| Compound | Space group | System | Theory | Remark | Result |
|---|---|---|---|---|---|
| [Ce(CH3O3S)(H2O)8]²⁺(aq) | - | tricapped trigonal prismatic, doublet, ligand bound by 1 sulfuryl O; ligand, in any protonation state: methanesulfonate | ωB97M-V/SMD//B3LYP-D4 with no outer waters | - | Wiberg bond order from Ce to the ligand's sulfuryl O 0.33; lowest Wiberg bond order from Ce to water 0.28; highest Wiberg bond order from Ce to water 0.30 |
| Ti | P63/mmc, hexagonal | substrate-free layer, 3.94 nm thick, parallel to the (0001) plane, 17-layer slab | DFT (r2SCAN) | magnetic here, unlike the bulk, perhaps spuriously; functionals differ widely on its moments | density of states at the Fermi level 0.796 states/(eV atom) |
| Ir(111) with 8.8×10¹⁴ cm⁻² O adsorbed on the terrace | - | etch step *IrO2 + *O → IrO3(g) (the Ir is an adatom, and takes O from the terrace), surface area of 1.02 nm² per cell | transition-state theory on rev-vdW-DF2//r²SCAN+rVV10 | not checked against measurements; a higher saddle may lie on the way; its electronic state is in doubt; the products lie above the transition state | log10 of the rate constant of crossing the barrier in s⁻¹ (25 °C) 1.7; log10 of the rate constant of crossing the barrier in s⁻¹ (250 °C) 6.5; log10 of the rate constant of crossing the barrier in s⁻¹ (600 °C) 9.1 |
| Si-O bond breaking by HF2⁻(aq) in SiO2 modeled as a SiF3-OSiH3 cluster | - | microsolvated by 3 extra waters, 1 mol/L etchant, associative route, not the most favorable path found | DLPNO-CCSD(T)/CBS//B3LYP-D4 plus ωB97M-V/SMD solvation | this method missed its lab check | Gibbs energy barrier at 25 °C (largest rise from the reactants or any minimum reached first) 24.0 kJ/mol |
| the reaction CCHCHCC* → CHCHC* + C2* on Al-terminated D023-ZrAl3(110) | - | - | rev-vdW-DF2 | - | C-C distance in the transition state (breaking bond) 2.10 Å; magnitude of the transition state's imaginary frequency (rigid slab) 391 cm-1; net Bader charge on the adsorbate in the transition state -4.85 e; zero-point correction to the forward barrier -0.08 eV |
| TaN | P-6m2 | dissolved Mg, rich limits set by the pure elements or spontaneous vacancies, ignoring other compounds | optB86b-vdW on r²SCAN geometries | not checked against measurements | equilibrium activation energy of diffusion as an interstitial, from its most stable site (Ta-rich) 10.44 eV; equilibrium activation energy of diffusion as an interstitial, from its most stable site (N-rich) 13.11 eV |
| rs-AlN with 4.17 cation% Mg and 4.17 cation% Ge | - | fully relaxed, single Al44Mg2Ge2N48 SQS | r²SCAN+rVV10 | - | volume per cation site 16.61 Å³ |
| CH3CH2OH* → CH2CH2OH* + H* on Ru(0001) at a MeCp precoverage of 1.9 nm⁻² | - | in-plane cell area 1.59 nm² | rev-vdW-DF2 | this method missed its lab check on clean surfaces' barriers | activation barrier from the adsorbed reactant 0.92 eV; reverse activation barrier from the separately adsorbed products 1.05 eV |
| amorphous In-Zn mixed oxide with a molar In-to-Zn ratio of 5:1 | - | In atom (bonded to 5 O; to 6 O without the defect; 2.46 Å from the defect) at an O vacancy (charge +2; the missing O was bonded to 2 In and 1 Zn; nearest metals Zn at 2.1 Å, In at 2.5 Å, In at 2.5 Å, Zn at 2.6 Å and In at 3.4 Å) | LAK on r²SCAN geometries | such values missed their lab check, which had only other elements; a learned potential made the glass; the sign means little, as η is near 1 | quadrupole coupling C_Q of ¹¹⁵In -235 MHz |
| the gas-phase dissociation Nb(iPr)F4⁺ → Nb(iPr)F3⁺ + F | - | - | ωB97M-V//ωB97X-D3(BJ) | not checked against measurements | dissociation energy at 0 K 3.50 eV |
| RuAl | Pm-3m, cubic | yttrium on the ruthenium site (Y_Ru), element-rich limits at μi = μi(pure element) or where a vacancy formation energy reaches zero, other compounds neglected | optB86b-vdW on r²SCAN geometries | not checked against measurements | solution energy (Ru-rich, Y from bulk Y) 1.40 eV; solution energy (Al-rich, Y from bulk Y) 0.14 eV |
| AlEt3 adsorbed on fluorinated β-Ga2O3(010), with 2.9 terminal F and 8.7 bridging F per nm² | - | coverage 0.73 per nm², reacted: split into AlC2H5 (on F) and 2 × C2H5 (on Ga), 2 Al-C bonds opened | RPBE-D3//r²SCAN+rVV10 | not checked against measurements; counts from the monomer, though the vapour can be largely dimers; the surface is metastable, as it has a lower form; other products may be lower | reactive adsorption energy from the gas (negative if exothermic) -3.39 eV |
| outward C diffusion at Mo(111) | - | initial state: most stable subsurface site down to 2.15 Å, final state: most stable surface site, 1.9 C atoms nm⁻² | RPBE on rescaled rev-vdW-DF2 geometries | the same calculation in rev-vdW-DF2 missed its lab check | overall barrier (without zero-point energy) 1.47 eV |
| adsorbate-free m-ZrO2(001) | - | etch step Br2(g) → Br (on 1 O) + Br (on 2 Zr), with the surface's O-Zr and Zr-O formed, and O-Zr and Zr-O parted (Br2 breaking its Br-Br bond), surface area of 1.07 nm² per cell | rev-vdW-DF2//r²SCAN+rVV10 | not checked against measurements; a higher saddle may lie on the way; the saddle covers only a later part of the step; the saddle may be that of another motion; the surface is metastable, as it has a lower form | activation barrier (from the start of the path) 0.50 eV; transition-state energy (relative to the separated reactants) -1.03 eV |
| an extra Rh atom in amorphous Al2SiO5 | - | charge -1, Fermi level at mid-gap, mean over cells' lowest sites | r²SCAN+rVV10 on r²SCAN geometries | not checked against measurements; a learned potential made the glass | solution energy (against bulk Rh) 3.50 eV; solution energy (against a free Rh atom) -2.29 eV |
| surface-hydroxylated α-Al2O3(0001) with bridge-bonded OH at an areal density of 15.3 nm⁻² | - | band of the Ru-C stretch of C bonded to O and Ru (mixed with the skeletal bend at C bonded to O and Ru; skeletal bend at Ru bonded to six C and O; one mode per cell) at the reacting site after the step Ru(chd)(CO)3 → Ru(chd)(CO)2* + CO (chd = 1,3-cyclohexadiene), in-plane cell area of 1.4 nm² | DFT (PBEsol) | not checked against measurements; the product may have lower forms | infrared intensity (per cell, field normal to the surface) 11 km/mol |
| ferroelectric Pca2_1 Hf0.5Zr0.5O2(001) film sandwiched between O-terminated IrO2(100) electrodes under short-circuit conditions | - | 8 cation planes thick, ordered alloy, rutile IrO2 strained to fit the film, abrupt single-domain model, polarization counted from cubic fluorite, with 1/2 O added for each outermost cation at its top interface, polarized toward the top interface | TASK on r²SCAN+rVV10 geometries | not checked against measurements; an electrode reconstructed; the reference film became distorted at an interface | shift of the top interface's electron barrier from the stoichiometric interface's 2.87 eV |
| ScN | Fm-3m, cubic | pure shear stress on the (001) plane in the [110] direction | DFT (r2SCAN) | - | distance between the Sc-N neighbours that the load stretches most (at 0% shear strain) 2.249 Å; distance between the Sc-N neighbours that the load stretches most (at 1.4% shear strain) 2.249 Å; distance between the Sc-N neighbours that the load stretches most (at 3.5% shear strain) 2.251 Å; distance between the Sc-N neighbours that the load stretches most (at 7% shear strain) 2.260 Å; distance between the Sc-N neighbours that the load stretches most (at 10.5% shear strain) 2.274 Å; distance between the Sc-N neighbours that the load stretches most (at 14% shear strain) 2.296 Å |
| amorphous multicomponent oxide with In, Ga and Zn cations in a mole ratio of 1:1:2 | - | 23 O atoms (those within 4 Å of the defect) at an O vacancy with one H 4.3 Å away (charge -1; as H on metal; the missing O was bonded to 2 In and 2 Zn; the metals nearest to the vacant site are In at 1.7 Å, Zn at 1.9 Å, Zn at 2.0 Å, Zn at 2.6 Å and Zn at 3.3 Å) | DFT (r2SCAN) | not checked against measurements; a learned potential made the glass; it may ionize in a larger cell; metals trap two of the electrons, and in HSE06 such forms are almost never as stable as charge +1; includes a lasting rearrangement of the glass; without the cell's charged background, about 0.2 eV higher per unit of positive charge | mean initial-state O 1s binding-energy shift (relative to the same atoms without the defect) -0.02 eV |
| gaseous CH2CN | - | name: cyanomethyl radical | G0W0@ωB97X-D3(BJ)//ωB97X-D3(BJ) | not checked against measurements | binding energy of occupied level 1 (counted from the highest, with levels of like energy grouped) 10.4 eV; binding energy of occupied level 2 (counted from the highest, with levels of like energy grouped) 12.8 eV; binding energy of occupied level 3 (counted from the highest, with levels of like energy grouped) 13.1 eV; binding energy of occupied level 4 (counted from the highest, with levels of like energy grouped) 13.5 eV; binding energy of occupied level 5 (counted from the highest, with levels of like energy grouped) 13.9 eV; binding energy of occupied level 6 (counted from the highest, with levels of like energy grouped) 14.2 eV |
| gas-phase ion-pair formation e⁻ + Ge(hmds)(OH) → Ge(hmds)⁺ + OH⁻ + e⁻ | - | hmds: bis(trimethylsilyl)amido | B2GP-PLYP-D3(BJ)//ωB97X-D3(BJ) | not checked against measurements | thermochemical threshold energy at 0 K 8.26 eV |
| free-standing (011) slab of polar orthorhombic (Pca21) Hf0.5Zr0.5O2 with 8 cation layers | - | P along c, Hf and Zr ordered on alternate planes, 1 NH substituted for as many O per 37 Å² on each face | PBEsol on r²SCAN+rVV10 geometries | not checked against measurements; it may have no barrier to the lower form; sensitive to the arrangement of H; only metastable | vacuum level at the polarization's positive face minus that at its negative face -1.04 eV |
| W-doped InGaZnO4 (R3m, 6.25% of Ga sites, 7.7×10²⁰ cm⁻³) | - | Ga and Zn separated into different layers, periodic neutral dopants, undoped r2SCAN lattice parameters, site sym. 3m, w/o SOC | DFT (r2SCAN) | the same calculation in HSE06 missed its lab check; another form is close in energy, and other methods may prefer it | Fermi level above the valence band edge 2.760 eV; rise of the absorption edge 1.016 eV; optical effective mass of the electrons 0.398 m_e; unscreened plasma energy 1.63 eV |
| O vacancy close to the Si(110)/SiO2 interface | - | distance to interface 2 = 3.4 Å, in a-SiO2, Si coordination number 2 | hybrid DFT (HSE06) | one site in one model; the carrier is trapped on other atoms nearby; its rebonding leaves an atom further out short of a bond; this method missed its lab check | effective correlation energy U (charge +1) -1.23 eV |